Crystal	Symmetry	System	Functional	Remark	Result
α-Si3N4	-	zirconium incorporated on the silicon sublattice, Wyckoff 6c, CN = 4 (N), d_avg = 1.74 Å	r2SCAN with HSE06 band edges	less sure for a partly filled d or f shell; the host's gap may be too narrow	(0/1-) charge transition level above the VBM 5.03 eV; (0/1-) charge transition level below the CBM 1.10 eV
4H-SiC	P63mc	La on C's site, on the 2b site with 4 Si neighbours at a mean 1.88 Å	G0W0@r2SCAN + r2SCAN relaxation energies	less sure for a partly filled d or f shell; the host's gap may be too narrow; not converged with the cell's size; not checked against measurements	(0/1-) charge transition level above the VBM 2.44 eV
Si-I	-	arsenic in an interstitial position, M_tot = 0 μ_B at q = +3, M_tot = 1 μ_B at q = +2	r2SCAN meta-GGA	the same atoms are lower as another defect; it has rearranged away from the named sites; one charge is never the lowest (negative U); this method missed its lab check	(3+/2+) charge transition level above the VBM 0.22 eV; (3+/2+) charge transition level below the CBM 0.56 eV
rutile GeO2	P42/mnm	Ti on Ge's site	DD-RSH-CAM	not converged with the cell's size; less sure for a partly filled d or f shell; a charge may not be stable; the host's gap may be too wide; this method missed its lab check	(2+/1+) charge transition level above the VBM 0.20 eV; (2+/1+) charge transition level below the CBM 5.04 eV